Relaxed structures from a DFT study of AlCl3 adsorbed on Al-terminated Al3Ti(110) precovered with 8.6 Br per nm²

They can include metastable forms and reference structures, such as a clean host or a free molecule. Learned potentials proposed many of the starting structures, and made any amorphous part.

A slab (Al67Br12Cl3Ti18), relaxed in rev-vdW-DF2 with the first 48 atoms held:
100
Lattice="10.842 0 0 -2.7105 12.9145 0 0 0 27.5" pbc="T T F"
Al 1.355 2.152 6
Al 4.066 2.152 6
Al 6.776 2.152 6
Al 9.487 2.152 6
Al -1.355 6.457 6
Al 1.355 6.457 6
Al 4.066 6.457 6
Al 6.776 6.457 6
Al -1.355 10.762 6
Al 1.355 10.762 6
Al 4.066 10.762 6
Al 6.776 10.762 6
Al 0 0 7.355
Ti 2.711 0 7.355
Al 5.421 0 7.355
Ti 8.132 0 7.355
Ti 0 4.305 7.355
Al 2.71 4.305 7.355
Ti 5.421 4.305 7.355
Al 8.132 4.305 7.355
Al 0 8.61 7.355
Ti 2.711 8.61 7.355
Al 5.421 8.61 7.355
Ti 8.131 8.61 7.355
Al 1.355 2.152 8.71
Al 4.066 2.152 8.71
Al 6.776 2.152 8.71
Al 9.487 2.152 8.71
Al -1.355 6.457 8.71
Al 1.355 6.457 8.71
Al 4.066 6.457 8.71
Al 6.776 6.457 8.71
Al -1.355 10.762 8.71
Al 1.355 10.762 8.71
Al 4.066 10.762 8.71
Al 6.776 10.762 8.71
Ti 0 0 10.066
Al 2.711 0 10.066
Ti 5.421 0 10.066
Al 8.132 0 10.066
Al 0 4.305 10.066
Ti 2.71 4.305 10.066
Al 5.421 4.305 10.066
Ti 8.132 4.305 10.066
Ti 0 8.61 10.066
Al 2.711 8.61 10.066
Ti 5.421 8.61 10.066
Al 8.131 8.61 10.066
Al 1.384 2.158 11.439
Al 4.093 2.167 11.356
Al 9.475 2.154 11.385
Al -1.348 6.448 11.403
Al 1.376 6.464 11.376
Al 4.043 6.483 11.389
Al 6.757 6.466 11.364
Al -1.377 10.717 11.428
Al 1.34 10.745 11.384
Al 4.067 10.764 11.4
Al 6.762 10.759 11.524
Al 6.777 2.17 11.562
Ti 5.39 4.352 12.732
Ti 8.142 8.57 12.727
Ti -0.014 4.32 12.791
Al 2.71 4.312 12.82
Al 5.403 8.538 12.814
Ti 2.718 8.619 12.786
Ti -0.011 12.87 12.809
Ti 5.39 12.909 12.823
Al 5.41 0.019 12.918
Al 8.149 4.385 12.892
Al 0 8.627 12.861
Al 8.105 12.879 12.947
Al 3.981 2.144 13.912
Al 9.377 2.13 14.039
Al 1.256 6.377 13.983
Al 1.193 2.203 14.097
Al 4.155 6.4 14.086
Al 6.815 6.478 14.061
Al 1.464 10.742 14.084
Al 4.145 10.722 14.084
Al -1.375 6.552 14.19
Al -1.209 10.821 14.154
Al 7.042 1.107 15.073
Al 6.445 11.93 15.088
Br 7.811 9.597 15.164
Br 5.572 3.309 15.274
Br 2.645 0.947 15.665
Br 0.987 4.136 15.695
Br 2.55 7.572 15.665
Br 0.335 10.395 16.245
Br 8.698 2.707 16.298
Br 5.92 6.626 16.289
Br 4.721 10.273 16.402
Br -1.179 6.736 16.521
Br 7.644 12.554 16.977
Br 5.912 0.352 17.117
Cl 3.603 3.102 18.277
Al 5.277 2.019 19.015
Cl 7.001 3.207 19.266
Cl 4.844 0.521 20.428

A slab (Al67Br12Cl3Ti18), relaxed in rev-vdW-DF2 with the first 48 atoms held:
100
Lattice="10.842 0 0 -2.7105 12.9145 0 0 0 27.5" pbc="T T F"
Al 1.355 2.152 6
Al 4.066 2.152 6
Al 6.776 2.152 6
Al 9.487 2.152 6
Al -1.355 6.457 6
Al 1.355 6.457 6
Al 4.066 6.457 6
Al 6.776 6.457 6
Al -1.355 10.762 6
Al 1.355 10.762 6
Al 4.066 10.762 6
Al 6.776 10.762 6
Al 0 0 7.355
Ti 2.711 0 7.355
Al 5.421 0 7.355
Ti 8.132 0 7.355
Ti 0 4.305 7.355
Al 2.71 4.305 7.355
Ti 5.421 4.305 7.355
Al 8.132 4.305 7.355
Al 0 8.61 7.355
Ti 2.711 8.61 7.355
Al 5.421 8.61 7.355
Ti 8.131 8.61 7.355
Al 1.355 2.152 8.71
Al 4.066 2.152 8.71
Al 6.776 2.152 8.71
Al 9.487 2.152 8.71
Al -1.355 6.457 8.71
Al 1.355 6.457 8.71
Al 4.066 6.457 8.71
Al 6.776 6.457 8.71
Al -1.355 10.762 8.71
Al 1.355 10.762 8.71
Al 4.066 10.762 8.71
Al 6.776 10.762 8.71
Ti 0 0 10.066
Al 2.711 0 10.066
Ti 5.421 0 10.066
Al 8.132 0 10.066
Al 0 4.305 10.066
Ti 2.71 4.305 10.066
Al 5.421 4.305 10.066
Ti 8.132 4.305 10.066
Ti 0 8.61 10.066
Al 2.711 8.61 10.066
Ti 5.421 8.61 10.066
Al 8.131 8.61 10.066
Al 4.041 6.483 11.349
Al 1.376 2.16 11.424
Al 4.087 2.172 11.368
Al 9.472 2.154 11.398
Al -1.343 6.457 11.401
Al 1.371 6.455 11.408
Al 6.763 6.464 11.373
Al -1.375 10.721 11.428
Al 1.34 10.746 11.386
Al 4.069 10.761 11.4
Al 6.762 10.753 11.521
Al 6.775 2.171 11.566
Ti 8.128 8.575 12.734
Ti -0.029 4.32 12.797
Al 2.696 4.297 12.798
Ti 5.38 4.365 12.75
Ti 2.71 8.622 12.785
Al 5.396 8.552 12.826
Ti -0.004 12.877 12.795
Ti 5.398 12.898 12.81
Al 5.417 0.027 12.909
Al 8.135 4.397 12.9
Al -0.005 8.64 12.86
Al 8.108 12.874 12.941
Al 4.004 2.146 13.942
Al 4.085 6.383 13.954
Al 9.341 2.108 14.058
Al 1.18 2.182 14.069
Al 1.212 6.409 14.054
Al 6.727 6.469 14.111
Al 4.152 10.735 14.089
Al 1.483 10.765 14.095
Al 9.406 6.565 14.153
Al -1.17 10.854 14.168
Al 7.022 1.011 15.09
Al 6.452 11.918 15.092
Br 7.865 9.629 15.163
Br 5.612 3.331 15.255
Br 0.899 4.195 15.601
Br 2.713 7.56 15.648
Br 2.646 1.085 15.744
Br 8.707 2.705 16.308
Br 0.38 10.457 16.258
Br -0.859 6.912 16.418
Br 4.797 10.219 16.375
Br 6.405 6.768 16.572
Br 5.911 0.338 17.005
Br 7.664 12.561 16.968
Cl 3.531 4.712 17.795
Al 5.347 5.524 18.553
Cl 6.806 4.085 19.044
Cl 5.118 7.221 19.779

A slab (Al67Br12Cl3Ti18), relaxed in rev-vdW-DF2 with the first 48 atoms held:
100
Lattice="10.842 0 0 -2.7105 12.9145 0 0 0 27.5" pbc="T T F"
Al 1.355 2.152 6
Al 4.066 2.152 6
Al 6.776 2.152 6
Al 9.487 2.152 6
Al -1.355 6.457 6
Al 1.355 6.457 6
Al 4.066 6.457 6
Al 6.776 6.457 6
Al -1.355 10.762 6
Al 1.355 10.762 6
Al 4.066 10.762 6
Al 6.776 10.762 6
Al 0 0 7.355
Ti 2.711 0 7.355
Al 5.421 0 7.355
Ti 8.132 0 7.355
Ti 0 4.305 7.355
Al 2.71 4.305 7.355
Ti 5.421 4.305 7.355
Al 8.132 4.305 7.355
Al 0 8.61 7.355
Ti 2.711 8.61 7.355
Al 5.421 8.61 7.355
Ti 8.131 8.61 7.355
Al 1.355 2.152 8.71
Al 4.066 2.152 8.71
Al 6.776 2.152 8.71
Al 9.487 2.152 8.71
Al -1.355 6.457 8.71
Al 1.355 6.457 8.71
Al 4.066 6.457 8.71
Al 6.776 6.457 8.71
Al -1.355 10.762 8.71
Al 1.355 10.762 8.71
Al 4.066 10.762 8.71
Al 6.776 10.762 8.71
Ti 0 0 10.066
Al 2.711 0 10.066
Ti 5.421 0 10.066
Al 8.132 0 10.066
Al 0 4.305 10.066
Ti 2.71 4.305 10.066
Al 5.421 4.305 10.066
Ti 8.132 4.305 10.066
Ti 0 8.61 10.066
Al 2.711 8.61 10.066
Ti 5.421 8.61 10.066
Al 8.131 8.61 10.066
Al 1.382 2.157 11.44
Al 4.092 2.169 11.356
Al 9.476 2.153 11.387
Al -1.349 6.447 11.404
Al 1.375 6.465 11.379
Al 4.042 6.484 11.39
Al 6.755 6.466 11.359
Al -1.375 10.718 11.43
Al 1.342 10.746 11.383
Al 4.069 10.764 11.401
Al 6.763 10.76 11.522
Al 6.779 2.17 11.555
Ti 5.388 4.349 12.731
Ti 8.142 8.572 12.724
Ti -0.017 4.319 12.794
Al 2.708 4.311 12.821
Al 5.402 8.54 12.809
Ti 2.717 8.622 12.787
Ti -0.009 12.869 12.803
Ti 5.396 12.911 12.818
Al 5.412 0.023 12.916
Al 8.147 4.379 12.893
Al 0.001 8.631 12.861
Al 8.11 12.886 12.949
Al 3.966 2.138 13.918
Al 1.255 6.372 13.987
Al 6.818 6.476 14.045
Al 9.375 2.138 14.051
Al 1.193 2.211 14.108
Al 4.152 6.408 14.09
Al 4.15 10.724 14.086
Al 1.467 10.75 14.085
Al -1.377 6.558 14.189
Al -1.203 10.836 14.166
Al 7.056 1.092 15.056
Al 6.454 11.924 15.082
Br 7.82 9.594 15.155
Br 5.564 3.305 15.256
Br 2.632 1.02 15.738
Br 0.97 4.173 15.708
Br 2.53 7.599 15.656
Br 0.329 10.411 16.246
Br 8.67 2.687 16.331
Br 5.881 6.631 16.26
Br 4.752 10.236 16.388
Br -1.22 6.742 16.523
Br 5.85 0.28 16.999
Br 7.65 12.543 16.968
Cl 5.659 3.61 18.693
Al 6.018 1.592 19.235
Cl 7.985 1.145 19.836
Cl 4.411 0.578 20.146

A slab (Al67Br12Cl3Ti18), relaxed in rev-vdW-DF2 with the first 48 atoms held:
100
Lattice="10.842 0 0 -2.7105 12.9145 0 0 0 27.5" pbc="T T F"
Al 1.355 2.152 6
Al 4.066 2.152 6
Al 6.776 2.152 6
Al 9.487 2.152 6
Al -1.355 6.457 6
Al 1.355 6.457 6
Al 4.066 6.457 6
Al 6.776 6.457 6
Al -1.355 10.762 6
Al 1.355 10.762 6
Al 4.066 10.762 6
Al 6.776 10.762 6
Al 0 0 7.355
Ti 2.711 0 7.355
Al 5.421 0 7.355
Ti 8.132 0 7.355
Ti 0 4.305 7.355
Al 2.71 4.305 7.355
Ti 5.421 4.305 7.355
Al 8.132 4.305 7.355
Al 0 8.61 7.355
Ti 2.711 8.61 7.355
Al 5.421 8.61 7.355
Ti 8.131 8.61 7.355
Al 1.355 2.152 8.71
Al 4.066 2.152 8.71
Al 6.776 2.152 8.71
Al 9.487 2.152 8.71
Al -1.355 6.457 8.71
Al 1.355 6.457 8.71
Al 4.066 6.457 8.71
Al 6.776 6.457 8.71
Al -1.355 10.762 8.71
Al 1.355 10.762 8.71
Al 4.066 10.762 8.71
Al 6.776 10.762 8.71
Ti 0 0 10.066
Al 2.711 0 10.066
Ti 5.421 0 10.066
Al 8.132 0 10.066
Al 0 4.305 10.066
Ti 2.71 4.305 10.066
Al 5.421 4.305 10.066
Ti 8.132 4.305 10.066
Ti 0 8.61 10.066
Al 2.711 8.61 10.066
Ti 5.421 8.61 10.066
Al 8.131 8.61 10.066
Al 1.381 2.159 11.446
Al 4.088 2.169 11.361
Al 9.473 2.153 11.4
Al -1.352 6.445 11.387
Al 1.376 6.466 11.373
Al 4.043 6.485 11.391
Al 6.753 6.465 11.358
Al -1.372 10.718 11.432
Al 1.343 10.747 11.385
Al 4.071 10.762 11.403
Al 6.766 10.759 11.523
Al 6.775 2.167 11.555
Ti 5.386 4.348 12.734
Ti 8.147 8.566 12.727
Ti -0.021 4.324 12.799
Al 2.705 4.311 12.823
Al 5.405 8.546 12.807
Ti 2.717 8.624 12.788
Ti -0.01 12.872 12.806
Ti 5.395 12.902 12.814
Al 5.413 0.024 12.908
Al 8.144 4.362 12.893
Al 0.003 8.638 12.865
Al 8.105 12.881 12.954
Al 3.986 2.14 13.925
Al 1.257 6.383 13.97
Al 6.825 6.469 14.03
Al 9.354 2.111 14.071
Al 1.181 2.201 14.114
Al 4.154 6.416 14.091
Al 9.458 6.54 14.139
Al 4.142 10.731 14.094
Al 1.465 10.754 14.092
Al -1.204 10.84 14.171
Al 7.027 1.017 15.097
Al 6.448 11.905 15.088
Br 7.83 9.581 15.152
Br 5.551 3.326 15.279
Br 2.656 0.984 15.704
Br 1.012 4.133 15.726
Br 2.522 7.607 15.652
Br 5.843 6.645 16.225
Br 0.319 10.408 16.248
Br 8.678 2.731 16.312
Br 4.774 10.225 16.378
Br -1.046 6.781 16.572
Br 5.916 0.342 17.016
Br 7.662 12.559 16.953
Cl 7.583 8.836 18.711
Al 8.692 7.043 18.909
Cl 7.6 5.246 19.111
Cl -0.327 7.194 19.955

A slab (Al67Br12Cl3Ti18), relaxed in rev-vdW-DF2 with the first 48 atoms held:
100
Lattice="10.842 0 0 -2.7105 12.9145 0 0 0 27.5" pbc="T T F"
Al 1.355 2.152 6
Al 4.066 2.152 6
Al 6.776 2.152 6
Al 9.487 2.152 6
Al -1.355 6.457 6
Al 1.355 6.457 6
Al 4.066 6.457 6
Al 6.776 6.457 6
Al -1.355 10.762 6
Al 1.355 10.762 6
Al 4.066 10.762 6
Al 6.776 10.762 6
Al 0 0 7.355
Ti 2.711 0 7.355
Al 5.421 0 7.355
Ti 8.132 0 7.355
Ti 0 4.305 7.355
Al 2.71 4.305 7.355
Ti 5.421 4.305 7.355
Al 8.132 4.305 7.355
Al 0 8.61 7.355
Ti 2.711 8.61 7.355
Al 5.421 8.61 7.355
Ti 8.131 8.61 7.355
Al 1.355 2.152 8.71
Al 4.066 2.152 8.71
Al 6.776 2.152 8.71
Al 9.487 2.152 8.71
Al -1.355 6.457 8.71
Al 1.355 6.457 8.71
Al 4.066 6.457 8.71
Al 6.776 6.457 8.71
Al -1.355 10.762 8.71
Al 1.355 10.762 8.71
Al 4.066 10.762 8.71
Al 6.776 10.762 8.71
Ti 0 0 10.066
Al 2.711 0 10.066
Ti 5.421 0 10.066
Al 8.132 0 10.066
Al 0 4.305 10.066
Ti 2.71 4.305 10.066
Al 5.421 4.305 10.066
Ti 8.132 4.305 10.066
Ti 0 8.61 10.066
Al 2.711 8.61 10.066
Ti 5.421 8.61 10.066
Al 8.131 8.61 10.066
Al 1.384 2.158 11.439
Al 4.093 2.167 11.356
Al 9.476 2.154 11.385
Al -1.348 6.448 11.403
Al 1.376 6.464 11.375
Al 4.043 6.484 11.39
Al 6.757 6.466 11.363
Al -1.377 10.717 11.428
Al 1.34 10.745 11.384
Al 4.067 10.764 11.4
Al 6.763 10.759 11.523
Al 6.777 2.17 11.561
Ti 5.39 4.352 12.731
Ti 8.141 8.57 12.727
Ti -0.013 4.321 12.791
Al 2.711 4.312 12.819
Al 5.403 8.539 12.814
Ti 2.718 8.619 12.786
Ti -0.011 12.87 12.809
Ti 5.39 12.909 12.823
Al 5.41 0.02 12.918
Al 8.149 4.385 12.891
Al 0 8.627 12.861
Al 8.105 12.879 12.947
Al 3.981 2.145 13.912
Al 9.376 2.131 14.039
Al 1.256 6.378 13.982
Al 1.193 2.204 14.096
Al 4.155 6.401 14.088
Al 6.816 6.479 14.058
Al 1.464 10.743 14.084
Al 4.145 10.723 14.085
Al -1.375 6.552 14.19
Al -1.21 10.82 14.154
Al 7.043 1.107 15.073
Al 6.445 11.93 15.088
Br 7.808 9.597 15.164
Br 5.577 3.311 15.268
Br 2.645 0.949 15.666
Br 0.984 4.139 15.693
Br 2.547 7.574 15.664
Br 0.333 10.396 16.245
Br 8.699 2.706 16.299
Br 5.914 6.628 16.285
Br 4.718 10.278 16.404
Br -1.185 6.734 16.521
Br 7.645 12.554 16.977
Br 5.909 0.36 17.119
Cl 3.606 3.139 18.252
Al 5.267 2.042 19.003
Cl 6.999 3.214 19.267
Cl 4.807 0.549 20.411
